Crystal; Symmetry; System; Theory; Remark; Defect formation enthalpy ΔH_f [eV]
Zn4Al3; P63/m; neutral Zn on the Al site, Al-rich case, periodic cell with 28 atoms; HSE06; doubtful: it includes the strain energy of another functional's geometry; -0.25
Au2Cu4Sn3Bi3; P3m1; neutral B at an interstitial site, pure-element reservoirs, 36-atom supercell; PET-OMAD-S (machine-learned potential); -; 2.19
ordered Cd0.625Zn0.375Se; P3m1; neutral Se monovacancy (site 1 of 8), pure-element reservoirs, 48-atom supercell; r2SCAN+SOC; doubtful: it includes the strain energy of another functional's geometry; 3.00
MgCo; Fd-3m; neutral Mg vacancy, 24-atom cell, Co-rich; PET-OMat-S (machine-learned potential); -; 1.67
ordered Ta0.5Nb1.5O5; P1; neutral Nb monovacancy (site 2 of 3), pure-element reservoirs, 28-atom supercell; r²SCAN; -; 13.58
Pb5CdSe3Te3; P1; neutral Te on the Pb site (next to 5 Se and 1 Te), pure-element reservoirs, 24-atom supercell; HSE06; doubtful: it includes the strain energy of another functional's geometry; 1.79
Ti4GeC2P; P-6m2; neutral Ti monovacancy (site 2 of 2), pure-element reservoirs, 32-atom supercell; BEEF-vdW; doubtful: it includes the strain energy of another functional's geometry; 4.82
Hf2Pt9Ga; P4/mmm; neutral Pt vacancy (site 1 of 4), 24-atom cell, from the pure elements; HSE06; doubtful: it includes the strain energy of another functional's geometry; 1.64
HfBr2I2; P2/c; neutral Hf monovacancy, pure-element reservoirs, 30-atom supercell; r2SCAN+D3(BJ); -; 8.21
SrAg2Te2; I4/mmm; neutral Ag on the Sr site, pure-element reservoirs, 25-atom supercell; PBEsol; -; 4.18
Mg2NbRh4In; P4/mmm; neutral Nb monovacancy, pure-element reservoirs, 32-atom supercell; MACE-MPA-0 (machine-learned potential); -; 2.67
Zn8SeTe7; Cm; neutral Te vacancy (site 2 of 5), 32-atom cell, from the pure elements; PET-OMAD-S (machine-learned potential); -; 2.96